Task: estimate the r2SCAN ΔSCF on r2SCAN+rVV10 geometries result for a surface Al atom (bonded to H and 3 N; 0.1 Å above the adsorbate-free surface's top heavy atom) beside reacted SiH3(NiPr2) (split into C6H16NSi (on Al and N) and H (on Al)) on clean AlN(10-10) surface (surface concentration Γ = 1.08 nm⁻²) (remark: its lab check passed, but had no case like this; its calibration, in a metal, may not carry over; other products may be lower).
Answer: binding energy E_b of the aluminum 2p3/2 level with respect to the vacuum level of the surface without adsorbates (calibrated to one measured line) 78.09 eV

Q: What does PBEsol ΔSCF on r2SCAN+rVV10 geometries give for a surface Al atom (bonded to 5 O, and to O of the adsorbate; 1.9 Å below the adsorbate-free surface's top heavy atom) beside intact adsorbed Hf(OEt)4 on amorphous Al2O3 with a surface OH density of 7.2 nm⁻² (surface concentration Γ = 0.45 nm⁻²) (remark: its lab check passed, but had no case like this; one small patch, and a learned potential made the glass; the surface is metastable, as it has a lower form; its calibration, in a metal, may not carry over; a bond of the surface opens)?
A: The binding energy E_b of the aluminum 2p3/2 level with respect to the vacuum level of the surface without adsorbates (calibrated to one measured line) is 79.09 eV.

Q: What does RPBE ΔSCF on r2SCAN+rVV10 geometries give for a surface Al atom (bonded to 5 Al, and to C and Zn of the adsorbate; 0.6 Å above the adsorbate-free surface's top heavy atom) beside the adsorbed product of the step ZnEt* → Zn* + Et* (earlier: ZnEt2 dissociates at its bond to Et) on bare Al(111) surface (surface concentration Γ = 0.91 nm⁻²) (remark: its lab check passed, but had no case like this; the product may have lower forms)?
A: The binding energy of the Al 2p3/2 photoemission line (zero at the Fermi level, calibrated using one measured line) is 72.54 eV and the Al 2p3/2 BE shift from the substrate signal is -0.10 eV.